## IrPd2Pt6 [C2/m]
r²SCAN results
first-neighbor distance r(Ir–Pt): 2.74 angstrom
first-neighbor distance r(Pd–Pt): 2.74 angstrom
dNN(Pt–Pt): 2.76 angstrom

## ScFePH [P4/nmm]
r²SCAN results
first-neighbor distance r(Sc–H): 2.15 angstrom
first-neighbor distance r(Fe–P): 2.37 angstrom

## Mn₄CoGaN₂ [P6̄m2]
r²SCAN results
first-neighbor distance r(Mn–N): 2.01 angstrom
first-neighbor distance r(Mn–Co): 2.55 angstrom
first-neighbor distance r(Mn–Ga): 2.70 angstrom

## Ce₃Ir₂B₂N₃ [I4/mmm]
r²SCAN results
first-neighbor distance r(B–N): 1.50 angstrom
first-neighbor distance r(Ir–B): 2.20 angstrom
first-neighbor distance r(Ce–N): 2.39 angstrom